Calculated properties

| Crystal | Theory | Shear modulus (Hill average) [GPa] | Young's modulus (Hill average) [GPa] | Elastic constant C11 [GPa] | Elastic constant C12 [GPa] | Elastic constant C44 [GPa] | Poisson's ratio (Hill average) | lab value |
|---|---|---|---|---|---|---|---|---|
| TiN | CHGNet 0.3.0 (machine-learned potential) | 73.67 | 201.4 | 389.9 | 182.8 | 58.50 | 0.367 | shear modulus 173 GPa (Brillouin scattering), Young's modulus 440 GPa, C11 631 GPa (cubic), C12 171 GPa (cubic), C44 170 GPa (cubic), Poisson's ratio 0.25 |